First-principles data

[HSE] Ti2S in P63/mmc: density of states N(E) averaged over approximately EF ± 0.2 eV = 0.419 states/eV per atom
[GGA-PBEsol] GaMnGe in P4/nmm, biaxially strained by +3.6% in the (001) plane, cell otherwise fixed: density of states N(E) averaged over approximately EF ± 0.2 eV = 0.747 states/eV per atom, local orbital moment on the most magnetic species = 0.025 μ_B, energy difference ΔE with respect to the unstrained lattice = 30.57 meV per atom
[AM05] RuNiF6 in R-3, on the lattice of FeNiF6: density of states N(E) averaged over approximately EF ± 0.2 eV = 0.525 states/eV per atom, spin polarization near EF = -98.34 %, largest single-site spin moment (m_max) = 1.639 μ_B
[HISS] Ti3PO2 in P-3m1: density of states N(E) averaged over approximately EF ± 0.2 eV = 0.572 states/eV per atom
[GGA-PBEsol] Ca3Sr2Ba in P4/mmm, biaxially strained by +1% in the (100) plane: density of states N(E) averaged over approximately EF ± 0.2 eV = 1.461 states/eV per atom, energy difference ΔE with respect to the unstrained lattice = 0.159 meV per atom, half-trace of the in-plane stress tensor (compression negative) = 0.045 GPa
[GGA-PBEsol] TcCsF6 in R-3m, biaxially strained by +3% in the (0001) plane (remark: doubtful: the average over energy may be far from the value at the Fermi level itself, and can even change the other way): density of states N(E) averaged over approximately EF ± 0.2 eV = 1.971 states/eV per atom
[TPSS] InBP2 in P3m1: density of states N(E) averaged over approximately EF ± 0.2 eV = 0.122 states/eV per atom
[MS-B86bl] VTiAs in P-62m: density of states N(E) averaged over approximately EF ± 0.2 eV = 0.330 states/eV per atom, spin polarization near EF = -19.24 %, largest single-site spin moment (m_max) = 1.431 μ_B
[TASK] cubic Laves phase Co2Ti: density of states N(E) averaged over approximately EF ± 0.2 eV = 1.318 states/eV per atom
[r²SCAN] CuPt2Co3 in C2/m, biaxially strained by -2.25% in the (001) plane: density of states N(E) averaged over approximately EF ± 0.2 eV = 0.643 states/eV per atom, spin polarization near EF = -56.42 %, largest single-site spin moment (m_max) = 2.006 μ_B, energy difference ΔE with respect to the unstrained lattice = 13.92 meV per atom, half-trace of the in-plane stress tensor (compression negative) = -7.907 GPa
[r²SCAN] Ni2CoSe4 in C2/m: density of states N(E) averaged over approximately EF ± 0.2 eV = 0.579 states/eV per atom
[GGA-PBEsol] Sn3MgN4 in Pm-3m: density of states N(E) averaged over approximately EF ± 0.2 eV = 0.203 states/eV per atom, G_Hill = 93.78 GPa, isotropic Young's modulus in the Voigt–Reuss–Hill (VRH) scheme = 236.1 GPa, elastic constant C11 = 275.8 GPa, elastic constant C12 = 107.0 GPa, elastic constant C44 = 100.6 GPa
[r²SCAN] ordered MnSn0.5Ge0.5 in I4mm, biaxially strained by +3% in the (001) plane: density of states N(E) averaged over approximately EF ± 0.2 eV = 0.809 states/eV per atom, average Fermi velocity = 1.358 10⁵ m/s, energy difference ΔE with respect to the unstrained lattice = 21.59 meV per atom, half-trace of the in-plane stress tensor (compression negative) = 7.103 GPa
[LDA] RuAg in P4/mmm, constrained to the AgCu lattice: density of states N(E) averaged over approximately EF ± 0.2 eV = 1.447 states/eV per atom, average Fermi velocity = 3.437 10⁵ m/s
[r²SCAN] In4NAs3 in Pmm2, biaxially strained by +0.75% in the (001) plane: density of states N(E) averaged over approximately EF ± 0.2 eV = 0.028 states/eV per atom, energy difference ΔE with respect to the unstrained lattice = 0.642 meV per atom, half-trace of the in-plane stress tensor (compression negative) = 0.620 GPa
[r²SCAN] InPd6 in R-3, constrained to the Au6In lattice: density of states N(E) averaged over approximately EF ± 0.2 eV = 0.992 states/eV per atom
[HSE] Co6BaAs2 in P4/mmm: density of states N(E) averaged over approximately EF ± 0.2 eV = 0.243 states/eV per atom, spin polarization near EF = -5.54 %, largest single-site spin moment (m_max) = 2.027 μ_B
[HSE] CaYLi2Pb2 in P-3m1: density of states N(E) averaged over approximately EF ± 0.2 eV = 0.375 states/eV per atom
[BLYP] GeBi2Se2Te2 in R-3m: density of states N(E) averaged over approximately EF ± 0.2 eV = 0.418 states/eV per atom
[HSE12s] Cd3Ag2Au4 in C2/m, biaxially strained by -2.4% in the (010) plane: density of states N(E) averaged over approximately EF ± 0.2 eV = 0.274 states/eV per atom
[TM] PtIrScCa in Amm2, constrained to the CaLaIrPt lattice: density of states N(E) averaged over approximately EF ± 0.2 eV = 0.592 states/eV per atom, average Fermi velocity = 2.052 10⁵ m/s
[HSE12s] BaSr4Y4 in I4/mmm, on the lattice of BaSr4Ca4: density of states N(E) averaged over approximately EF ± 0.2 eV = 2.065 states/eV per atom
[r²SCAN] Al2Co4FeCr in R-3m: density of states N(E) averaged over approximately EF ± 0.2 eV = 0.482 states/eV per atom, spin polarization near EF = 52.89 %, G_Hill = 116.2 GPa, isotropic Young's modulus in the Voigt–Reuss–Hill (VRH) scheme = 293.6 GPa, elastic constant C11 = 394.3 GPa, elastic constant C12 = 131.0 GPa
[WC] CoPt2Cu3 in Pmmm, +1.5% biaxial strain in the (001) plane, other dimensions held: density of states N(E) averaged over approximately EF ± 0.2 eV = 0.724 states/eV per atom, spin polarization near EF = -50.04 %, largest single-site spin moment (m_max) = 1.919 μ_B
[SOGGA] Pt5IrMo2 in Amm2, biaxially strained by +2% in the (001) plane: density of states N(E) averaged over approximately EF ± 0.2 eV = 0.807 states/eV per atom, energy difference ΔE with respect to the unstrained lattice = 18.57 meV per atom, half-trace of the in-plane stress tensor (compression negative) = 9.921 GPa
[r²SCAN] PtPd2Yb in P4/mmm, biaxially strained by -0.8% in the (001) plane (remark: doubtful: the average over energy may be far from the value at the Fermi level itself, and can even change the other way): density of states N(E) averaged over approximately EF ± 0.2 eV = 4.470 states/eV per atom
[r2SCAN+D3(BJ)] SnZnY in P6_3/mmc, biaxially strained by -0.5% in the (0001) plane: density of states N(E) averaged over approximately EF ± 0.2 eV = 0.420 states/eV per atom, half-trace of the in-plane stress tensor (compression negative) = -0.656 GPa
[HSE] SrMoFeP2 in I-4m2: density of states N(E) averaged over approximately EF ± 0.2 eV = 0.210 states/eV per atom, spin polarization near EF = -9.14 %, G_Hill = 38.45 GPa, isotropic Young's modulus in the Voigt–Reuss–Hill (VRH) scheme = 100.3 GPa, elastic constant C11 = 157.1 GPa, elastic constant C12 = 74.46 GPa
[r²SCAN] RhIr2CoY2 in C2/m: density of states N(E) averaged over approximately EF ± 0.2 eV = 0.802 states/eV per atom
[HSEsol] Al2PtIrMg4 in P-6m2, biaxially strained by +2% in the (0001) plane: density of states N(E) averaged over approximately EF ± 0.2 eV = 0.367 states/eV per atom
[r²SCAN] Ga2NiCoCa in P4_2/mmc: density of states N(E) averaged over approximately EF ± 0.2 eV = 0.506 states/eV per atom
[HSE] LaFe2Ge in P63/mmc (remark: doubtful: the cell isn't fully relaxed): density of states N(E) averaged over approximately EF ± 0.2 eV = 0.289 states/eV per atom, spin polarization near EF = 33.59 %, G_Hill = 39.66 GPa, isotropic Young's modulus in the Voigt–Reuss–Hill (VRH) scheme = 100.0 GPa, elastic constant C11 = 167.8 GPa, elastic constant C12 = 50.07 GPa